Simulation summary

Formula; Space group; Method; Remark; Result
calcium yttrium oxide CaY2O4; Fd-3m; r2SCAN meta-GGA; -; "Hill shear modulus 49.54 GPa; Young's modulus (Voigt–Reuss–Hill average) 130.7 GPa; second-order elastic constant C11 166.9 GPa; second-order elastic constant C12 97.13 GPa; second-order elastic constant C44 62.67 GPa; Poisson's ratio from the Hill-averaged bulk and shear moduli 0.319"
niobium tantalum carbide Nb3TaC3; Cmcm; PET-OMAD-S (machine-learned potential); -; "Hill shear modulus 125.6 GPa; Young's modulus (Voigt–Reuss–Hill average) 322.9 GPa; highest Γ-point phonon frequency of the simulation cell 679.5 cm^-1; Poisson's ratio from the Hill-averaged bulk and shear moduli 0.286; v_L (polycrystal) 6.613 km s⁻¹; polycrystalline transverse sound velocity 3.622 km s⁻¹"
AuCu4Ag2In2 intermetallic; C2/m; PET-OMat-S (machine-learned potential); -; "Hill shear modulus 21.81 GPa; Young's modulus (Voigt–Reuss–Hill average) 60.94 GPa; highest Γ-point phonon frequency of the simulation cell 173.8 cm^-1; Poisson's ratio from the Hill-averaged bulk and shear moduli 0.397; v_L (polycrystal) 3.524 km s⁻¹; polycrystalline transverse sound velocity 1.458 km s⁻¹"
MgAuAg3 intermetallic; Cmcm; EAM (force field); doubtful: it relaxed to a cell whose proportions differ from the given one's by over 8%; "Hill shear modulus 23.83 GPa; Young's modulus (Voigt–Reuss–Hill average) 65.92 GPa; Poisson's ratio from the Hill-averaged bulk and shear moduli 0.383; v_L (polycrystal) 3.516 km s⁻¹; polycrystalline transverse sound velocity 1.530 km s⁻¹; Debye temperature derived from elastic moduli 197.1 K"
U3Ru2RhSn3 intermetallic; P-6; PET-OMat-S (machine-learned potential); -; "Hill shear modulus 35.04 GPa; Young's modulus (Voigt–Reuss–Hill average) 96.17 GPa; highest Γ-point phonon frequency of the simulation cell 224.2 cm^-1; mixing energy relative to URuSn and URhSn in the P31m structure 2.538 meV/atom; Poisson's ratio from the Hill-averaged bulk and shear moduli 0.372; v_L (polycrystal) 3.768 km s⁻¹"
Zr5Fe4Rh intermetallic; P4/mmm; MACE-MPA-0 (machine-learned potential); -; "Hill shear modulus 47.91 GPa; Young's modulus (Voigt–Reuss–Hill average) 128.3 GPa; second-order elastic constant C11 222.9 GPa; second-order elastic constant C12 78.93 GPa; second-order elastic constant C13 92.41 GPa; second-order elastic constant C33 223.5 GPa"
Pt3Ni5 intermetallic; P4/mmm; MEAM (force field); -; "Hill shear modulus 68.65 GPa; Young's modulus (Voigt–Reuss–Hill average) 186.1 GPa; second-order elastic constant C11 368.1 GPa; second-order elastic constant C12 150.0 GPa; second-order elastic constant C13 172.7 GPa; second-order elastic constant C33 236.6 GPa"
francium zinc arsenide FrZnAs; P-6m2; PET-MAD-S 1.6 (machine-learned potential); -; "Hill shear modulus 19.87 GPa; Young's modulus (Voigt–Reuss–Hill average) 50.18 GPa; second-order elastic constant C11 84.83 GPa; second-order elastic constant C12 27.00 GPa; second-order elastic constant C13 10.94 GPa; second-order elastic constant C33 59.28 GPa"
zirconium(IV) selenide; Fd-3m; GFN1-xTB (tight binding); -; "Hill shear modulus 14.07 GPa; Young's modulus (Voigt–Reuss–Hill average) 35.76 GPa; second-order elastic constant C11 36.94 GPa; second-order elastic constant C12 20.49 GPa; second-order elastic constant C44 20.16 GPa; Poisson's ratio from the Hill-averaged bulk and shear moduli 0.271"
K2Rb2CdP2; R3m; PET-OMat-S (machine-learned potential); -; "Hill shear modulus 6.62 GPa; Young's modulus (Voigt–Reuss–Hill average) 17.26 GPa; highest Γ-point phonon frequency of the simulation cell 324.6 cm^-1; mixing energy relative to Rb4CdP2 and K4CdP2 in the R-3m structure 6.691 meV/atom; Poisson's ratio from the Hill-averaged bulk and shear moduli 0.304; v_L (polycrystal) 3.032 km s⁻¹"
chalcopyrite MgSnAs2; -; r2SCAN meta-GGA; -; "Hill shear modulus 25.22 GPa; Young's modulus (Voigt–Reuss–Hill average) 65.44 GPa; second-order elastic constant C11 75.64 GPa; second-order elastic constant C12 42.19 GPa; second-order elastic constant C13 43.69 GPa; second-order elastic constant C33 73.97 GPa"
ordered HgSe0.2Te0.8; I-4; PET-OMAD-S (machine-learned potential); -; "Hill shear modulus 11.66 GPa; Young's modulus (Voigt–Reuss–Hill average) 31.97 GPa; second-order elastic constant C11 53.67 GPa; second-order elastic constant C12 33.45 GPa; second-order elastic constant C13 37.22 GPa; second-order elastic constant C33 49.21 GPa"
calcium copper oxide CaCuO2; P4/mmm; PET-OMAD-S (machine-learned potential); -; "Hill shear modulus 64.45 GPa; Young's modulus (Voigt–Reuss–Hill average) 166.0 GPa; second-order elastic constant C11 314.9 GPa; second-order elastic constant C12 157.4 GPa; second-order elastic constant C13 38.10 GPa; second-order elastic constant C33 175.1 GPa"
hafnium selenide HfSe4; P4/mcc; PET-OMAD-S (machine-learned potential); -; "Hill shear modulus 36.01 GPa; Young's modulus (Voigt–Reuss–Hill average) 84.21 GPa; second-order elastic constant C11 113.0 GPa; second-order elastic constant C12 20.12 GPa; second-order elastic constant C13 2.06 GPa; second-order elastic constant C33 109.0 GPa"
Ba1 Ca3 N2 Sb2 Sr2; Fmmm; GGA-PBEsol; -; "Hill shear modulus 42.72 GPa; Young's modulus (Voigt–Reuss–Hill average) 101.3 GPa; highest Γ-point phonon frequency of the simulation cell 405.8 cm^-1; mixing energy relative to SrCa2NSb and SrBa2NSb in the P4/mmm structure 21.58 meV/atom; Poisson's ratio from the Hill-averaged bulk and shear moduli 0.185; v_L (polycrystal) 4.908 km s⁻¹"
Y4P4TeSe3; Cm; PET-MAD-S 1.6 (machine-learned potential); -; "Hill shear modulus 43.34 GPa; Young's modulus (Voigt–Reuss–Hill average) 108.8 GPa; highest Γ-point phonon frequency of the simulation cell 356.9 cm^-1; mixing energy relative to YPSe and YPTe in the P21/m structure 19.32 meV/atom; Poisson's ratio from the Hill-averaged bulk and shear moduli 0.256; v_L (polycrystal) 5.018 km s⁻¹"
CdI2-type silicon(IV) sulfide; -; PET-OMat-S+D3(BJ) (machine-learned potential); -; "Hill shear modulus 29.61 GPa; Young's modulus (Voigt–Reuss–Hill average) 74.46 GPa; second-order elastic constant C11 186.8 GPa; second-order elastic constant C12 42.41 GPa; second-order elastic constant C13 19.95 GPa; second-order elastic constant C33 42.02 GPa"
Bi3 La1 O12 Pb2 Sn2; R3; MACE-MPA-0+D3(BJ) (machine-learned potential); -; "Hill shear modulus 27.04 GPa; Young's modulus (Voigt–Reuss–Hill average) 71.23 GPa; second-order elastic constant C11 146.4 GPa; second-order elastic constant C12 90.40 GPa; second-order elastic constant C13 40.22 GPa; second-order elastic constant C33 55.45 GPa"
MgSc2MnO6; R-3; CHGNet 0.3.0 (machine-learned potential); -; "Hill shear modulus 58.23 GPa; Young's modulus (Voigt–Reuss–Hill average) 149.9 GPa; second-order elastic constant C11 243.2 GPa; second-order elastic constant C12 111.7 GPa; second-order elastic constant C13 58.68 GPa; second-order elastic constant C33 156.1 GPa"
Rh3Sn intermetallic; Fmmm; PET-MAD-S 1.6 (machine-learned potential); -; "Hill shear modulus 82.35 GPa; Young's modulus (Voigt–Reuss–Hill average) 218.0 GPa; Poisson's ratio from the Hill-averaged bulk and shear moduli 0.324; v_L (polycrystal) 5.162 km s⁻¹; polycrystalline transverse sound velocity 2.637 km s⁻¹; Debye temperature derived from elastic moduli 356.8 K"
V2PdNi; Cmmm; MACE-MPA-0 (machine-learned potential); -; "Hill shear modulus 86.46 GPa; Young's modulus (Voigt–Reuss–Hill average) 225.1 GPa; second-order elastic constant C11 261.4 GPa; second-order elastic constant C12 176.1 GPa; second-order elastic constant C13 131.8 GPa; second-order elastic constant C33 303.3 GPa"
Pt3CuAl2 intermetallic; P4/mmm; MACE-MPA-0 (machine-learned potential); -; "Hill shear modulus 56.13 GPa; Young's modulus (Voigt–Reuss–Hill average) 152.7 GPa; second-order elastic constant C11 260.7 GPa; second-order elastic constant C12 131.6 GPa; second-order elastic constant C13 161.6 GPa; second-order elastic constant C33 213.2 GPa"
HfMoN2; P-6m2; PET-OMAD-S (machine-learned potential); -; "Hill shear modulus 170.9 GPa; Young's modulus (Voigt–Reuss–Hill average) 428.1 GPa; second-order elastic constant C11 515.4 GPa; second-order elastic constant C12 149.9 GPa; second-order elastic constant C13 170.8 GPa; second-order elastic constant C33 591.7 GPa"
barium copper tin antimonide BaCuSnSb; Cmcm; PET-MAD-S 1.6 (machine-learned potential); -; "Hill shear modulus 23.56 GPa; Young's modulus (Voigt–Reuss–Hill average) 61.27 GPa; Poisson's ratio from the Hill-averaged bulk and shear moduli 0.300; v_L (polycrystal) 3.516 km s⁻¹; polycrystalline transverse sound velocity 1.878 km s⁻¹; Debye temperature derived from elastic moduli 207.1 K"
Ag1 As1 Ga2 Te2; I-4m2; PET-OMAD-S+D3(BJ) (machine-learned potential); -; "Hill shear modulus 20.28 GPa; Young's modulus (Voigt–Reuss–Hill average) 54.42 GPa; Poisson's ratio from the Hill-averaged bulk and shear moduli 0.342; v_L (polycrystal) 3.740 km s⁻¹; polycrystalline transverse sound velocity 1.833 km s⁻¹; Debye temperature derived from elastic moduli 205.6 K"
Ta5Mo2 intermetallic; R-3m; EAM (force field); -; "Hill shear modulus 79.66 GPa; Young's modulus (Voigt–Reuss–Hill average) 211.8 GPa; second-order elastic constant C11 322.0 GPa; second-order elastic constant C12 156.7 GPa; second-order elastic constant C13 142.1 GPa; second-order elastic constant C33 333.2 GPa"
MnCo3Al2 intermetallic; P4/mmm; PET-OMat-S (machine-learned potential); -; "Hill shear modulus 99.01 GPa; Young's modulus (Voigt–Reuss–Hill average) 250.4 GPa; second-order elastic constant C11 262.8 GPa; second-order elastic constant C12 132.9 GPa; second-order elastic constant C13 137.3 GPa; second-order elastic constant C33 256.4 GPa"
Fe3Co2Si3; Cmmm; GGA-PBEsol; -; "Hill shear modulus 97.98 GPa; Young's modulus (Voigt–Reuss–Hill average) 259.7 GPa; highest Γ-point phonon frequency of the simulation cell 386.6 cm^-1; Poisson's ratio from the Hill-averaged bulk and shear moduli 0.326; v_L (polycrystal) 7.194 km s⁻¹; polycrystalline transverse sound velocity 3.659 km s⁻¹"
In8PAs3Sb4; Pmm2; PET-OMat-S (machine-learned potential); -; "Hill shear modulus 21.54 GPa; Young's modulus (Voigt–Reuss–Hill average) 55.36 GPa; Poisson's ratio from the Hill-averaged bulk and shear moduli 0.285; estimated Vickers hardness (empirical correlation) 3.252 GPa"
MgZr4Rh5 intermetallic; P4/mmm; SevenNet-0 (machine-learned potential); doubtful: it relaxed to a cell whose proportions differ from the given one's by over 8%; "Hill shear modulus 26.60 GPa; Young's modulus (Voigt–Reuss–Hill average) 74.79 GPa; second-order elastic constant C11 142.5 GPa; second-order elastic constant C12 115.5 GPa; second-order elastic constant C13 131.1 GPa; second-order elastic constant C33 184.5 GPa"
lithium palladium zinc oxide Li2PdZnO4; P2/m; MACE-MPA-0 (machine-learned potential); -; "Hill shear modulus 37.67 GPa; Young's modulus (Voigt–Reuss–Hill average) 99.89 GPa; highest Γ-point phonon frequency of the simulation cell 470.9 cm^-1; Poisson's ratio from the Hill-averaged bulk and shear moduli 0.326; v_L (polycrystal) 5.243 km s⁻¹; polycrystalline transverse sound velocity 2.665 km s⁻¹"
Ba2 Cu1 O7 Si2; P-42_1m; r2SCAN meta-GGA; -; "Hill shear modulus 43.02 GPa; Young's modulus (Voigt–Reuss–Hill average) 111.9 GPa; second-order elastic constant C11 165.6 GPa; second-order elastic constant C12 77.32 GPa; second-order elastic constant C13 62.43 GPa; second-order elastic constant C33 120.3 GPa"